DFT results

At the HSE06 level, SrLi2Ni (Cmcm) shows a computed energy band gap of 0.00 eV.

According to HSE06+D3, SiCl4 (I-43m) (P = 0.5 GPa) has a computed energy band gap of 7.21 eV.

At the evGW@r²SCAN level, Li8SnGeO8 (Amm2) (+4.5% shear strain between [010] and [001]) shows a computed energy band gap of 6.79 eV.

At the HSE12s level, HfRh5 (Cmmm) (under biaxial strain of +1% in the (001) plane, other dimensions fixed) shows a computed energy band gap of 0.00 eV.